DFT results

a free-standing (-111) film of 6 cation layers cut from monoclinic (P21/c) HfO2 (bare, doped with 2 Nd for Hf and 1 O vacancy per 44 Å² cell, dopants in the outermost cation layer) was studied in r2SCAN+rVV10 (remark: not checked against measurements; the k-mesh can miss a band edge; 4f levels left out), where its IP (surface near the dopants) equals 5.43 eV, its ionisation energy of the far face equals 6.84 eV, its electron affinity of the surface near the dopants equals 1.56 eV, its electron affinity E$_{ea}$ of the film face away from the dopants equals 2.97 eV and its calculated VBM–CBM gap (counting any surface states) equals 3.9 eV. Within rev-vdW-DF2 on r2SCAN+rVV10 geometries, one Ru atom on free-standing pristine monolayer 1T-PtS2 (remark: the same calculation in r2SCAN+rVV10 missed its lab check; may not be converged) is found to have an E$_{ads}$ at the most favorable site, referenced to the isolated atom, positive for binding of 4.63 eV and a transition-state energy relative to the isolated atom, for passage through the sheet of -2.64 eV. An O atom (neighbours Ga at 1.87 Å (which has 4 O), In at 2.11 Å (3 O), In at 2.17 Å (5 O); 3.24 Å from the defect) at an O vacancy (charge +1; the missing O was bonded to 1 In and 2 Ga; nearest metals In at 1.6 Å, Ga at 2.6 Å, Ga at 3.1 Å, Zn at 3.3 Å and Ga at 3.4 Å) in amorphous In-Ga-Zn-O (In:Ga:Zn = 1:4:1) was studied in HSE06 on r2SCAN geometries (remark: not checked against measurements; a learned potential made the glass; this form is never the stable one in HSE06), where its ¹⁷O a$_{iso}$ equals -64.0 MHz, its ¹⁷O hyperfine principal value (smallest in magnitude) equals -55.4 MHz, its principal ¹⁷O HFCC (middle in magnitude) equals -55.7 MHz and its principal ¹⁷O hyperfine coupling constant of largest magnitude equals -81.0 MHz. loss of the cyclic CCHCHCHCH ligand from adsorbed Co(cyclo-CCHCHCHCH) to the Co(0001) surface, leaving Co* was studied in optB88-vdW//rev-vdW-DF2 (remark: this method puts whole depositions too far uphill), where its reaction energy with each species adsorbed separately equals 0.62 eV. the bcc Ta Σ33(225)[1$\bar{1}$0] STGB was studied in r2SCAN (remark: not checked against measurements; may depend on the cell's size), where its W$_{sep}$ referenced to bulk-cut surfaces after relaxation equals 4.82 J/m². Within transition-state theory on r2SCAN+rVV10, the reaction Mo(NMe2)4 → C8H23MoN4* + H* (by C-H scission, on the surface's metal atoms; Mo(NMe2)4 = tetrakis(dimethylamido)molybdenum) on clean TiN(100) (lateral cell area 1.16 nm², under 10 Pa of gas) (remark: this method missed its lab check on sticking probabilities; assumes that the H is carried off; crowded by its periodic images; other bonds change too; the path was followed in a higher electronic state) is found to have a lg(r$_{net}$ / s⁻¹) per site, competing pathways excluded, T = 150 °C of 4.2, a lg(r$_{net}$ / s⁻¹) per site, competing pathways excluded, T = 250 °C of 4.1, a lg(r$_{net}$ / s⁻¹) per site, competing pathways excluded, T = 350 °C of 4.1 and a lg(r$_{net}$ / s⁻¹) per site, competing pathways excluded, T = 450 °C of 4.1. Within HSE06 on r2SCAN geometries, an O atom (bonded to 1 In, 2 Ga and 1 Zn; 2.40 Å from the defect) at an O vacancy (charge 0; the missing O was bonded to 2 Ga and 1 Zn; nearest metals Ga at 1.4 Å, Ga at 1.5 Å, Zn at 2.1 Å, Ga at 2.8 Å and Ga at 3.7 Å) in amorphous In-Ga-Zn-O (In:Ga:Zn = 2:1:1) (remark: such values missed their lab check; a learned potential made the glass) is found to have an oxygen-17 quadrupolar coupling C_Q of 4.38 MHz. An Al atom (bonded to 3 Cl, and to N of the surface) of intact adsorbed AlCl3 on β-Si3N4(0001) with 6.0 NH2 and 6.0 NH per nm² (coverage 0.67 per nm²) was studied in r2SCAN ΔSCF on r2SCAN+rVV10 geometries (remark: not checked against measurements), where its shift in Al 2p3/2 core ionisation energy relative to aluminum attached to 3 Cl in AlCl$_{3}$ gas equals -3.71 eV, its initial-state contribution to the aluminum 2p3/2 chemical shift from aluminum with 3 bonded chlorine neighbours in AlCl$_{3}$ vapour equals -2.56 eV and its screening term in ΔE$_{B}$(Al 2p3/2) relative to Al bound to 3 Cl in AlCl$_{3}$(g) equals -1.15 eV. RhSi in Pnma (0.2 at.% Si-rich) was studied in r2SCAN + dilute-defect thermodynamics (remark: this method missed its lab check on diffusion in compounds; a lower path may exist), where its total effective barrier to diffusion via V_Rh in the a direction at 300 °C, formation and migration included equals 3.33 eV, its effective activation energy for diffusion along a via the Rh antisite-vacancy pair at 300 °C (formation + migration) equals 10.85 eV, its effective activation energy for diffusion along a via the Si antisite-vacancy pair at 300 °C (formation + migration) equals 2.94 eV, its effective activation energy for divacancy-mediated diffusion along the a axis at 300 °C (formation + migration) equals 4.99 eV, its total effective diffusion barrier (formation + migration) for Rh_i along [100] at 300 °C equals 6.80 eV and its total effective diffusion barrier (formation + migration) for Si_i along [100] at 300 °C equals 2.88 eV. Within r2SCAN+rVV10, wurtzite-structure ZnO with 41.7% of its cation sites occupied by Ca (fully relaxed, single Zn$_{28}$Ca$_{20}$O$_{48}$ SQS) (remark: not checked against measurements) is found to have an electromechanical coupling factor kt² of 33.9 %. SiI4 adsorbed on fluorinated α-Al2O3(0001), with 15.3 bridging F per nm² (coverage 0.73 per nm², intact) was studied in rev-vdW-DF2//r2SCAN+rVV10 (remark: not checked against measurements), where its binding energy to the surface (negative if bound) equals -0.38 eV. Within a collision-limit estimate on r2SCAN-D4//PBE0-D3(BJ), the gas-phase reaction [La(OMe)3]2 → 2 La(OMe)3 (remark: not checked against measurements) is found to have a log10 of the upper limit to the high-pressure-limit rate constant (s⁻¹) at 200 °C of -2.2, a log10 of the upper limit to the high-pressure-limit rate constant (s⁻¹) at 300 °C of 1.6 and a log10 of the upper limit to the high-pressure-limit rate constant (s⁻¹) at 400 °C of 4.2. Within rev-vdW-DF2, the reaction SiHBr2* → SiBr2* + H* on Si-terminated C54-TiSi2(111) (remark: not checked against measurements) is found to have a reaction energy with each species adsorbed separately of -0.11 eV. Within optB88-vdW//rev-vdW-DF2, atomic H on Cl-precovered Mo(321) (9.0 Cl/nm²) (lateral cell area: 1.11 nm²) (remark: the same calculation in rev-vdW-DF2 missed its lab check on clean surfaces) is found to have a ΔE$_{f}$ (vs. H$_{2}$(g)) of -0.38 eV and a change in adsorption energy relative to the clean surface (positive = weaker binding) of 0.37 eV. The reaction HfCl4 → HfCl3* + Cl* at a full inhibitor layer of methanesulfonic acid (bound by MeSO3H + OH* → CH3SO3* + H2O; 4.2 per nm²), less one molecule per cell, on amorphous HfO2 with 6.7 OH per nm² (1.19 nm² cell, gas at 10 Pa) was studied in transition-state theory on ωB97M-V//r2SCAN+rVV10 (remark: not checked against measurements; one patch of a glass that a learned potential made; the reference layer relaxed to a lower form; with estimated vibrations), where its log10 of the rate constant from the adsorbed state in s⁻¹ at 250 °C equals 3.9. Within LAK on r2SCAN geometries, a Zn atom (bonded to 4 O at 1.92 to 2.03 Å) in amorphous InGaZnO$_{4}$ generated with a cooling rate of 270 K/ps (defect-free quenched configuration #3) (remark: such values missed their lab check; a learned potential made the glass) is found to have a ⁶⁷Zn NMR quadrupolar coupling parameter C_Q of 20.9 MHz. Within r2SCAN-D4/SMD//B3LYP-D4, the aqueous-phase reaction of Al(OH)$_{2}$(NHAl(OH)$_{2}$(H$_{2}$O))(H$_{2}$O) with HBr to give Al(OH)$_{2}$(NH$_{2}$)(H$_{2}$O) and AlBr(OH)$_{2}$(H$_{2}$O) (non-ionized species at 1 mol·L⁻¹ in pure water, solvent not modeled explicitly) (remark: checked against only a few measurements) is found to have a free-energy change ΔG from reactants to products at 25 °C of -67.1 kJ mol⁻¹. Within r2SCAN, ZrB$_{2}$ in P6/mmm (AlB$_{2}$-type, (10$\bar{1}$0)[0001] shear, other stress components relaxed) is found to have a strain normal to the shear plane at 1.4% shear strain of 0.0 %, a strain normal to the shear plane at 3.5% shear strain of 0.1 %, a strain normal to the shear plane at 7% shear strain of 0.4 %, a strain normal to the shear plane at 10.5% shear strain of 0.8 %, a strain normal to the shear plane at 14% shear strain of 1.4 % and a strain normal to the shear plane at 17.5% shear strain of 2.3 %. Within rev-vdW-DF2//PBE0-D3(BJ), the gas-phase reaction SiF3CH3 → SiF2CH2 + HF (remark: not checked against measurements) is found to have a reaction enthalpy Δ$_{r}$H at T = 298 K of 411.1 kJ mol⁻¹. Within PBE0-D3(BJ)//ωB97X-D3(BJ), gaseous SbI (name: antimony monoiodide) (remark: not checked against measurements; probably a little low, as the bonds to iodine come out too short) is found to have an E(neutral) − E(anion) with both at the neutral equilibrium geometry of 1.49 eV and a vertical detachment energy (VDE) of the anion of 1.64 eV. aluminum-doped SiGe (F-43m) with a dopant concentration of 3.7×10²⁰ atoms/cm³ (1.56% of the silicon replaced) (alloy with chemical order, periodic uncharged dopants, r2SCAN-optimized lattice of the undoped material, site-symmetry group -43m) was studied in r2SCAN (remark: not checked against measurements), where its mean nearest-neighbour distance of aluminum equals 2.436 angstrom, its Al off-center displacement equals 0.00 angstrom and its mean NN distance d$_{NN}$ of the replaced atom (undoped host) equals 2.402 angstrom. Within r2SCAN+rVV10, the reaction Hf(C2H5)* + F* + C2H6(g) → Hf(C2H5)2* + HF(g) at a top Hf atom (originally bonded to 6 F) on glassy HfF$_{4}$ (A = 1.39 nm² per surface cell) (remark: not checked against measurements; one site of one small amorphous model) is found to have a reaction energy ΔE for taking up the ligand of 2.34 eV. gaseous AsMe⁺ (doublet, cation of: methylarsenic) was studied in ωB97X-D3(BJ), where its zero-point vibrational energy (ZPVE) equals 0.927 eV, its smallest harmonic wavenumber equals 513 cm-1 and its highest harmonic vibrational frequency equals 3145 cm-1. the aqueous cleavage of the Ti-O bond of Ti(OH)3-OTi(OH)3 (a cluster model of TiO2) by H3PO4 (3 further explicit waters, etchant at 1 mol/L, a path on which the metal first binds the new group) was studied in r2SCAN-D4/SMD//B3LYP-D4 (remark: this method missed its lab check; includes the metal's uptake of water; the metal may hold too few waters; forms with a further bridge, which can be much lower, were left out), where its Gibbs energy ΔG at 25 °C of the third intermediate referenced to the separated reactants (uncleaved bond, new ligand other than water at the metal centre) equals -17.4 kJ mol⁻¹ and its free energy of the product complex with respect to the isolated reactants at 25 °C equals 2.2 kJ mol⁻¹.